Simulation summary

Compound  Symmetry  Theory  Valence-band spin-orbit splitting ΔSO [eV]  Energy separation of the spin-split valence bands [meV]  Spin-splitting coefficient αVB [eV Å]  Spin splitting of the conduction band [meV]
ordered Mg0.5Cd0.5S  Cm  r2SCAN + SOC  0.062  0.00  0.06  0.00